Formula, Space group, Case, Functional, Remark, Result
amorphous oxide with a metal composition of In:Ga:Zn = 2:3:1, -, "O atom (bonded to 1 In, 1 Ga and 1 Zn; 3.23 Å from the defect) at interstitial H (charge -1; as H on metal; nearest metals Ga at 1.7 Å, In at 2.2 Å, Ga at 2.8 Å, Zn at 2.9 Å and In at 3.0 Å)", LAK on r2SCAN geometries, "such values missed their lab check; a learned potential made the glass; usually not the lowest form at this charge; includes a lasting rearrangement of the glass; the sign means little, as η is near 1", ¹⁷O quadrupole coupling C_Q (eQV_zz/h) -4.85 MHz
amorphous oxide with a metal composition of In:Ga:Zn = 5:1:3, -, "O atom (bonded to 4 In at 2.06 to 2.36 Å), pristine structure from quench run 6", DFT (r2SCAN), such values missed their lab check; a learned potential made the glass, ¹⁷O quadrupole coupling C_Q (eQV_zz/h) 1.55 MHz; EFG tensor asymmetry 0.80
Re2/Rh(111), -, "most stable configuration found, no reaction with the surface", DFT (PBEsol), the same calculation in r2SCAN+rVV10 missed its lab check, Eb = [n E_adatom/slab − E_cluster/slab − (n − 1) E_slab]/n 0.43 eV; energy to remove one atom from the cluster as an isolated adatom 0.87 eV; energy per atom relative to the bulk metal 2.26 eV; energy released per atom on forming the adsorbed cluster from free gas-phase atoms (positive if exothermic) 6.52 eV
InGaZnO4 with an amorphous structure, -, "reaction Ga-O + NH3 → Ga-NH2 + H-O of one molecule with one Ga-O bond, single site chosen for a low-energy product: bond length 1.85 Å, Ga under attack bound to 5 O, departing O bound to 1 Ga and 2 In with angles of 97° and 150° to that bond", rev-vdW-DF2 on r2SCAN+rVV10 geometries, "barely checked against measurements; a learned potential made the glass; other bonds change too; probably about 0.2 eV too low, to judge by coupled cluster on molecules; the search is unsure in glasses with a metal; includes the molecule's move from another atom, where it may react more easily; the attacked bond doesn't fully break", activation barrier ΔE‡ referenced to the molecule's most stable precursor state at the bond 1.46 eV
corundum (Al2O3), -, "Y_Al-C_Al associate, net charge -1 e", DFT (r2SCAN), -, QTAIM charge of a single O atom 2.9 Å away from the defect centre -1.64 e; QTAIM charge of a single Al atom 3.0 Å away from the defect centre 2.51 e; QTAIM charge of a single O atom 3.1 Å away from the defect centre -1.67 e; QTAIM charge of a single O atom 3.3 Å away from the defect centre -1.61 e; O Bader charge averaged over 2 atoms located 3.4 Å from the center of the defect -1.65 e; QTAIM charge of a single Al atom 3.4 Å away from the defect centre 2.50 e
gas-phase dissociation SiCl3(iPr-amd)⁻ → SiCl2(iPr-amd)⁻ (rearranged) + Cl, -, "iPr-amd: N,N'-diisopropylacetamidinato", ωB97M-V//ωB97X-D3(BJ), not checked against measurements, energy change on dissociation at 0 K 2.76 eV
HfO2, Pca21, "La on Hf's site next to Mg on Hf's site, charge 0, spin 1/2, about C1 symmetry", r2SCAN on HSE06 geometries, the electron may be partly the host's own, total spin population on the Hf atoms -0.03 electrons; total spin population on the La atoms 0.00 electrons; total spin population on the Mg atoms 0.00 electrons; total spin population on the O atoms 1.03 electrons
an N dangling bond (backed by two Si) near the interface of SiO2 on Si3N4 (model 2), -, 2.9 Å into the amorphous Si3N4 from interface 2, HISS, one site in one model; shallow levels aren't counted, energetically favored charge state with the Fermi level at the top of the valence band of amorphous Si3N4 0.00 e; thermodynamically stable charge state for EF at the a-Si3N4 CBM -1 e
gaseous SiEtF3, -, name: ethyltrifluorosilane, binary-encounter-Bethe (BEB) theory on G0W0 levels//ωB97X-D3(BJ), not checked against measurements, total electron-impact ionization cross section at 200 eV 9.49 Å²; total electron-impact ionization cross section at 500 eV 5.96 Å²; total electron-impact ionization cross section at 1000 eV 3.72 Å²
alpha-quartz SiO2, "P3221, no. 154", "F_O-C_O associate, spin state with total moment 0 μB for defect charge +1 and 1 μB for defect charge 0", DD-r2SCAN + one-dimensional multiphonon theory with HSE06 coupling, "depends on where the coupling is taken; such values missed their lab check badly, and real capture can be far faster", "direct NMP hole capture cross section, 300 K, charge state 0 3.8e-20 cm²"
InAs (space group F-43m) doped with Hg to 1.1×10²¹ cm⁻³ (6.25% substitution of In), -, "ordered neutral dopants, r2SCAN+rVV10 lattice parameters of the pristine host, spin-orbit coupling neglected", LAK on r2SCAN geometries, not checked against measurements, theoretical Eg (undoped host) 0.589 eV
WN, "Pm-3m, no. 221", sulfur trapped by the tungsten vacancy, RPBE on rescaled r2SCAN geometries, "not checked against measurements; the lowest interstitial has a host atom off its site, which may take a high barrier to reach; in the undisturbed crystal it would dissolve less, bind to vacancies more strongly and perhaps move faster", log₁₀ cv for 50% S trapping at 100 °C (cv in vacancies per host atom) -46.9; log₁₀ cv for 50% S trapping at 400 °C (cv in vacancies per host atom) -26.3; log₁₀ cv for 50% S trapping at 800 °C (cv in vacancies per host atom) -16.7